Simulation summary

In6P3As2Sb (space group P1), neutral Sb-on-P antisite (site 3 of 3), 36-atom cell; CAM-B3LYP; calculated widest gap in the density of states around EF 3.188 eV; calculated HOMO-LUMO gap 3.188 eV
Mg3V2O8(0001) surface (space group R-3m), 4.6 Å film; GGA-PBEsol; calculated energy band gap 0.52 eV; vs measured: bulk Mg3V2O8 (Cmce): optical gap = 3.85 eV (fundamental absorption boundary, optical absorption)
TiPdSi (space group Pnma), (010) surface, 3.7 Å film; GGA-PBEsol; WF 4.51 eV
Al2O3(0 0 1) surface (space group P2_1/c), 7.5 Å film; TASK; ionization potential 6.90 eV